Simulation summary

With r2SCAN, we obtain for F_O-F_O in cubic Sc2O3 (defect charge of -2) (remark: such values missed their lab check, which had only other elements) a Sc 2p EB(defective) − EB(pristine) in the initial-state picture for an atom 1.7 Å from the defect centre of -1.48 eV, a Sc 2p EB(defective) − EB(pristine) in the initial-state picture for an atom 2.4 Å from the defect centre of -0.11 eV, a Sc 2p EB(defective) − EB(pristine) in the initial-state picture for an atom 2.6 Å from the defect centre of -0.91 eV, a Sc 2p EB(defective) − EB(pristine) in the initial-state picture for an atom 2.9 Å from the defect centre of -0.03 eV, a Sc 2p EB(defective) − EB(pristine) in the initial-state picture for an atom 3.1 Å from the defect centre of -0.92 eV and a Sc 2p EB(defective) − EB(pristine) in the initial-state picture for an atom 3.6 Å from the defect centre of -0.24 eV.